Simulation summary

formula & symmetry & method & remark & result \\
\hline
Ca2O7Te2 & Cm & DFT (r2SCAN) & elastically unstable & elastic constant (C11) 190 GPa; elastic constant (C12) 14.8 GPa; elastic constant (C13) 27.4 GPa; elastic constant (C22) 39.7 GPa; elastic constant (C23) 4.3 GPa; elastic constant (C33) 90.6 GPa \\
AlV4Zn & P4/mmm & DFT (r2SCAN) & - & reflectance (450 nm) 57 %; reflectance (550 nm) 55 %; reflectance (633 nm) 57 %; reflectance (650 nm) 57 % \\
GdZnAl & P63/mmc & DFT (r2SCAN) & - & mean interband ε2 from 800 to 2500 nm 19 \\
HfSe4Sn & P2/m & r2SCAN+rVV10 & - & wavelength (dip in reflectance) 460 nm; reflectance (dip in reflectance) 27 % \\
LaRb2Se4Y & P2/m & r2SCAN+rVV10 shifted to the HSE06 gap & - & onset of direct absorption at 1 per μm 3.24 eV; theoretical onset above band gap 0.41 eV; onset of direct absorption at 10 per μm 3.47 eV; direct absorption at 589 nm 0.00 per μm; efficiency of an ideal solar cell 0.5 μm thick by direct absorption 2.3 % \\
AuNZr3 & Pm-3m & DFT (r2SCAN) & - & unscreened plasma energy of free electrons 3.83 eV; lowest plasmon 3.56 eV; width of clear window above plasmon 0.00 eV; sunlight absorbed by an opaque piece 47 %; daylight through a 10 nm film 20 %; mean interband ε2 from 800 to 2500 nm 21 \\
CrRu5Si4 & P4/mmm & DFT (r2SCAN) & - & mean Bader basin volume (Cr) 10.3 Å³; mean Bader basin volume (Ru) 15.5 Å³; mean Bader basin volume (Si) 9.4 Å³ \\
AgAl4InTe8 & C2 & r2SCAN+rVV10 & - & formation energy -0.5 eV/atom \\